Computed values

formula  symmetry  case  functional  result  lab value
trigonal TiBr2  #164  -  PBE+D3(BJ)  density ρ 5.094 g cm⁻³; average nearest-neighbor distance ⟨d_NN⟩ 2.614 Å; a-axis lattice constant 3.450 Å; lattice constant c 6.567 Å; average Br-site bond length (3 nearest neighbors) 2.614 Å  density = 4.66 g/cm³ (CdI2 type, X-ray diffraction), a = 3.629, c = 6.492 Å (CdI2 type)
tetragonal Mn2LuSi2  #139  -  DFT (r2SCAN)  magnetic moment 0.89 Bohr magnetons per atom  -
hexagonal Ac3Si  #194  -  DFT (r2SCAN)  V/N 34.5 Å³/atom  -
trigonal Ir2Co  #164  under biaxial strain of +2% in the (0001) plane  PET-OMat-S (machine-learned potential)  V/N 13.9 Å³/atom  -
trigonal Ni3CoFe8  #164  -  SevenNet-0 (machine-learned potential)  Hill shear modulus 67.66 GPa; Hill Young's modulus E_H 186.7 GPa; second-order elastic constant C11 388.4 GPa; second-order elastic constant C12 213.4 GPa; second-order elastic constant C13 164.0 GPa; second-order elastic constant C33 478.4 GPa  -
Ag2HgBi  F-43m  -  DFT-PBEsol  electronic density of states near the Fermi level (within about 0.2 eV) 0.597 states/eV per atom; mean magnitude of the group velocity on the Fermi surface 7.709 10⁵ m/s  -
monoclinic ordered NiGe0.125Si0.875  #6  under biaxial strain of +3% in the (100) plane  LAK  electronic density of states near the Fermi level (within about 0.4 eV) 0.314 states/eV per atom  -
Sr4Cd4Pb3Te3  Cm  -1.5% biaxial strain in the (001) plane  DFT-PBE  a-axis lattice constant 17.14 Å; b-axis lattice constant 4.444 Å; lattice constant c 14.36 Å; density ρ 6.366 g cm⁻³; average nearest-neighbor distance ⟨d_NN⟩ 3.100 Å; minimum first-shell coordination distance d_min of Pb 2.925 Å  -
trigonal TiSnS4  #156  -  GW (G0W0@PBE)  theoretical energy band gap 1.36 eV  -
monoclinic MnMgTe2  #8  -  DFT-PBEsol  CBM effective mass 1.58 m₀  -
orthorhombic ReMoW2S8  #25  lattice fixed to that of W2MoReSe8  rev-vdW-DF2  electronic density of states near the Fermi level (within about 0.4 eV) 0.282 states/eV per atom  -
GeSi3C4  P3m1  -1.5% biaxial strain in the (0001) plane  DFT-PBEsol  a-axis lattice constant 3.068 Å; lattice constant c 10.23 Å; density ρ 4.080 g cm⁻³; average nearest-neighbor distance ⟨d_NN⟩ 1.881 Å; minimum first-shell coordination distance d_min of Ge 1.912 Å; longest Ge–neighbour distance in the first coordination sphere 1.984 Å  -